Computed values

compound	symmetry	theory	result
ZnInGaTe4	I-4, No. 82	r²SCANh	calculated bandgap 1.93 eV
Fe3NiH	Pm-3m, No. 221	DFT-r2SCAN	total magnetic moment per atom 1.74 Bohr magnetons per atom
CaSc2Pt3	P4/mmm, No. 123	DFT-r2SCAN	volume per atom 18.8 A^3/atom
CrVO4-type TiPO4	Cmcm	r²SCAN+U	highest magnetic moment on any atom 0.70 Bohr magnetons; Js 0.00 T; FM stabilisation energy against the most favourable competing order -20 meV per magnetic atom
AuCu3-type ScGa3	-	DFT-r2SCAN	K0 83 GPa
CeCr(BO3)2	R-3	r²SCAN+U	volume per atom 10.9 A^3/atom
Cu3In2GaSe6	C2, No. 5	Boltzmann equation in r²SCAN+rVV10	ratio of maximum to minimum directional lattice thermal conductivity at 300 K from the Boltzmann transport equation with the r2SCAN functional 1.10; 300 K lattice thermal conductivity (LTC) in the lowest-κ direction from r2SCAN Boltzmann transport calculations 5.54 W m⁻¹ K⁻¹; mean phonon Γ/ω (r2SCAN+vdW, 300 K) 3.0 %; isotropic average of the lattice thermal conductivity tensor at 300 K (Boltzmann transport, r2SCAN meta-GGA) 5.82 W m⁻¹ K⁻¹
GaAl3N4	Cm	DFT-r2SCAN	λ (r2SCAN, 0.1 holes/atom) 0.33; logarithmic average frequency of the Eliashberg function α²F(ω) from r2SCAN with 0.1 doped holes per atom 35.8 meV; r2SCAN superconducting transition temperature from anisotropic theory with 0.1 holes per atom 0.3 K; superconducting critical temperature Tc at a hole concentration of 0.1 per atom in r2SCAN 0.3 K